Computed values

| Crystal | Space group | System | Functional | Remark | Result |
|---|---|---|---|---|---|
| pristine Ru(0001) slab | - | band of the skeletal bend at C bonded to O and W (mixed with the skeletal bend at C bonded to O, two Ru and W; skeletal bend at W bonded to five C and four Ru; the lower in wavenumber of 2 such; 2 modes per cell) at the reacting site after the step W(CO)6 → W(CO)5* + CO*, computational cell 1.0 nm² in area | rev-vdW-DF2 | such values missed their lab check in r2SCAN+rVV10; the product may have lower forms | intensity-weighted average harmonic wavenumber 357 cm⁻¹ |
| Zn<sub>3</sub>MgSe<sub>4</sub> | P-43m, #215 | zirconium on the zinc site (Zr<sub>Zn</sub>), ordered alloy | r2SCAN with HSE06 band edges | such peaks were too low in GaN | peak emission energy E<sub>em</sub> for hole capture at charge +1 (if radiative) 1.10 eV |
| cubic Dy2O3 | - | Co dopant on a Dy site, on the 8a site with 6 O neighbours at a mean 2.28 Å | DD-RSH-CAM | less sure for a partly filled d or f shell; a charge may not be stable; the host's gap may be too wide; this method missed its lab check | trap level E<sub>t</sub> − E<sub>v</sub> (2+/1+) 1.41 eV; trap depth E<sub>c</sub> − E<sub>t</sub> (2+/1+) 5.32 eV; trap level E<sub>t</sub> − E<sub>v</sub> (1+/0) 1.60 eV; trap depth E<sub>c</sub> − E<sub>t</sub> (1+/0) 5.13 eV |
| OH on clean NiO(100) | - | undissociated, 0.73 molecules/nm² | RPBE-D3//r2SCAN+rVV10 | not checked against measurements; the gap nearly closes, so it's sensitive to the cell and method; no Hubbard U | electronic adsorption energy ΔE<sub>ads</sub>, exothermic negative -2.23 eV |